Calculated properties

compound	system	theory	remark	thermochemical threshold at 0 K [eV]
gas-phase dissociative ionization e⁻ + AlF3(OMe2) → AlF3 + Me2O⁺ + 2 e⁻	-	r²SCAN-D4//ωB97X-D3(BJ)	not checked against measurements	11.01
gas-phase dissociative electron attachment e⁻ + GaMeI2 → GaMeI⁻ + I	-	B2GP-PLYP-D3(BJ)//ωB97X-D3(BJ)	not checked against measurements	1.09
the gas-phase dissociative ionization e⁻ + TMCTS → C4H15O4Si4 (SMILES C[Si]1O[SiH](C)O[SiH](C)O[SiH](C)O1) + H⁺ + 2 e⁻	parent molecule: 2,4,6,8-tetramethylcyclotetrasiloxane	ωB97M-V//ωB97X-D3(BJ)	not checked against measurements	17.55
the gas-phase ion-pair formation e⁻ + TaEtCl3 → TaEtCl2⁺ (rearranged) + Cl⁻ + e⁻	-	PBE0-D3(BJ)//ωB97X-D3(BJ)	not checked against measurements	7.74
gas-phase ion-pair formation e⁻ + MoCl3(OtBu) → MoCl3⁻ + OtBu⁺ (rearranged) + e⁻	-	PBE0-D3(BJ)//ωB97X-D3(BJ)	not checked against measurements	6.92
the gas-phase ion-pair formation e⁻ + ZrEtCl3 → ZrCl3⁻ + C2H5⁺ + e⁻	-	B2GP-PLYP-D3(BJ)//ωB97X-D3(BJ)	not checked against measurements; a ground state's spin is unsure; spin-contaminated	9.64
electron-induced heterolytic cleavage SbOBr2 → SbBr2⁺ + O⁻ in the gas phase	-	B2GP-PLYP-D3(BJ)//ωB97X-D3(BJ)	not checked against measurements	9.47
gas-phase dissociative ionization e⁻ + InMe2(CF3) → InMe(CF3)⁺ + CH3 + 2 e⁻	-	CCSD(T)//ωB97X-D3(BJ)	not checked against measurements	9.53
FeBr(CO)2⁻ formation through loss of neutral CO in DEA to gaseous FeBr(CO)3	-	r²SCAN-D4//ωB97X-D3(BJ)	not checked against measurements; the double hybrid and the other functionals disagree; a ground state's spin is unsure	-1.24
electron-induced heterolytic cleavage CFBrI → CFBr⁺ + I⁻ in the gas phase	-	r²SCAN-D4//ωB97X-D3(BJ)	not checked against measurements	8.13
the gas-phase dissociative ionization e⁻ + SiH2Cl → SiH2⁺ + Cl + 2 e⁻	-	PBE0-D3(BJ)//ωB97X-D3(BJ)	not checked against measurements	12.81
gas-phase ion-pair formation e⁻ + BHEt → BEt⁺ (rearranged) + H⁻ + e⁻	-	PBE0-D3(BJ)//ωB97X-D3(BJ)	not checked against measurements	10.94